Simulation summary

## In<sub>4</sub>NPSbAs [I-4]
PBEsol results
polycrystalline shear wave velocity: 2.220 km s⁻¹
Debye temperature derived from elastic moduli: 253.4 K

## Hf<sub>2</sub>ZrN<sub>4</sub> [C2/m]
PBEsol results
polycrystalline shear wave velocity: 3.673 km s⁻¹
Debye temperature derived from elastic moduli: 514.9 K

## Cd<sub>3</sub>PbSe<sub>4</sub> [Pm-3m]
HSE06 results
polycrystalline shear wave velocity: 2.003 km s⁻¹
Debye temperature derived from elastic moduli: 228.9 K

## LiScPd<sub>2</sub> [P4/mmm]
PBEsol results
polycrystalline shear wave velocity: 2.446 km s⁻¹
Debye temperature derived from elastic moduli: 329.8 K

## CuAg [Pmmn]
r²SCAN results
polycrystalline shear wave velocity: 1.729 km s⁻¹
Debye temperature derived from elastic moduli: 238.3 K

## La<sub>3</sub>ZnCdSn<sub>2</sub> [Imm2]
PBEsol results
polycrystalline shear wave velocity: 1.934 km s⁻¹
Debye temperature derived from elastic moduli: 210.5 K

## CrCu3Te2Se2 [Cmm2]
MACE-MPA-0 (machine-learned potential) results
polycrystalline shear wave velocity: 1.626 km s⁻¹
Debye temperature derived from elastic moduli: 184.0 K

## RaMg<sub>2</sub>SeS<sub>2</sub> [Immm]
PBEsol results
polycrystalline shear wave velocity: 2.477 km s⁻¹
Debye temperature derived from elastic moduli: 283.2 K

## La2InS4Cl [C2/m]
PBEsol results
polycrystalline shear wave velocity: 2.553 km s⁻¹
Debye temperature derived from elastic moduli: 299.6 K

## FeGa<sub>2</sub> [Fm-3m]
PBEsol results
remark: not the ground state; doubtful
polycrystalline shear wave velocity: 2.420 km s⁻¹
Debye temperature derived from elastic moduli: 330.6 K

## ScNiC<sub>2</sub> [Amm2]
PBEsol results
polycrystalline shear wave velocity: 4.537 km s⁻¹
Debye temperature derived from elastic moduli: 688.8 K

## MgZn<sub>3</sub>Se<sub>2</sub>STe [Pm]
PET-MAD-S 1.6 (machine-learned potential) results
polycrystalline shear wave velocity: 2.348 km s⁻¹
Debye temperature derived from elastic moduli: 270.1 K

## GeHfN<sub>2</sub>O [Cm]
PBEsol results
polycrystalline shear wave velocity: 1.894 km s⁻¹
Debye temperature derived from elastic moduli: 246.7 K

## Mg2Sc6FeCo3 [I4mm]
PET-OMat-S (machine-learned potential) results
polycrystalline shear wave velocity: 3.004 km s⁻¹
Debye temperature derived from elastic moduli: 379.3 K

## Rb<sub>3</sub>Ag<sub>2</sub>I<sub>5</sub> [Immm]
PBEsol results
polycrystalline shear wave velocity: 1.172 km s⁻¹
Debye temperature derived from elastic moduli: 116.3 K

## Li<sub>6</sub>TePo<sub>2</sub> [Immm]
PBEsol results
polycrystalline shear wave velocity: 1.903 km s⁻¹
Debye temperature derived from elastic moduli: 218.5 K

## Ga<sub>2</sub>Al<sub>2</sub>N<sub>3</sub>P [Pmm2]
PBEsol results
polycrystalline shear wave velocity: 4.410 km s⁻¹
Debye temperature derived from elastic moduli: 624.5 K

## Cd2MgHg2ZnS6 [Cm]
SevenNet-0 (machine-learned potential) results
polycrystalline shear wave velocity: 1.806 km s⁻¹
Debye temperature derived from elastic moduli: 207.2 K

## CaMgAgAuZn [C222<sub>1</sub>]
MACE-MPA-0 (machine-learned potential) results
polycrystalline shear wave velocity: 1.230 km s⁻¹
Debye temperature derived from elastic moduli: 148.6 K

## GeSi<sub>11</sub> [P-4m2]
GFN1-xTB (tight binding) results
polycrystalline shear wave velocity: 4.371 km s⁻¹
Debye temperature derived from elastic moduli: 515.5 K

## C<sub>2</sub>V<sub>3</sub>Mo [P-3m1]
PBEsol results
polycrystalline shear wave velocity: 4.526 km s⁻¹
Debye temperature derived from elastic moduli: 673.1 K

## Gd3KNa2S6 [C2/m]
HSE06 results
polycrystalline shear wave velocity: 2.598 km s⁻¹
Debye temperature derived from elastic moduli: 294.8 K

## Ba<sub>5</sub>CaSr<sub>3</sub>Mg<sub>3</sub> [Cmm2]
PET-MAD-S 1.6 (machine-learned potential) results
polycrystalline shear wave velocity: 1.616 km s⁻¹
Debye temperature derived from elastic moduli: 144.8 K

## Ti<sub>3</sub>AlCo<sub>4</sub> [Im-3m]
PET-OMat-S (machine-learned potential) results
polycrystalline shear wave velocity: 3.566 km s⁻¹
Debye temperature derived from elastic moduli: 504.7 K